Computed values

Q: What does transition-state theory on r2SCAN+rVV10 (no better than guessing on published processes) give for the initial uptake of bis(ethylcyclopentadienyl)ruthenium after the inhibitor diethyl sulfide (100 Pa; a full layer wherever it stays) on bare Ru(0001) versus methylated amorphous SiO2 (a model of SiOCH), with 2.8 Si-CH3 and 1.4 OH per nm² (precursor at 10 Pa) (remark: this method missed its lab check on sticking probabilities; first steps on ideal surfaces, not a film's selectivity; one patch of a glass that a learned potential made; the limits are for a further step that takes 1 s or no time; the slab may have a lower form; this approach missed its lab check on selectivity; uptake on Ru(0001) is rough; uptake on SiOCH may be too high)?
A: The lower limit of log10 of the uptake-rate ratio Ru(0001)/SiOCH at 150 °C is 8.4 and the upper bound of log_10(r_Ru(0001)/r_SiOCH), r = uptake rate, at 150 °C is 12.3.